Calculated properties

Task: estimate the transition-state theory on RPBE//r2SCAN+rVV10 result for the reaction O-H* + AlMe2(OiPr) → O-AlMe(OiPr)* + CH4 (first ligand exchange) on hydroxylated wz-ZnO(10$\bar{1}$0) surface bearing 3.0 terminal and 3.0 bridging OH plus 3.0 H$_2$O per nm² (surface cell area 1.34 nm²) (remark: r2SCAN+rVV10 missed its lab check on barriers).
Answer: log10 k (s⁻¹) for barrier crossing from the adsorbed state, 100 °C 0.9, log10 k (s⁻¹) for barrier crossing from the adsorbed state, 200 °C 3.4, log10 k (s⁻¹) for barrier crossing from the adsorbed state, 300 °C 5.0 and log10 k (s⁻¹) for barrier crossing from the adsorbed state, 400 °C 6.2

Q: What does r2SCAN-D4//ωB97X-D3(BJ) give for the gas-phase protolysis NbH3Cp2 + CH3OH → NbH3(CH3O)Cp + CpH (remark: the same calculation in ωB97M-V missed its lab check on transition metals' reaction enthalpies)?
A: The ΔH$_{rxn}$ at 298 K is 84.8 kJ/mol.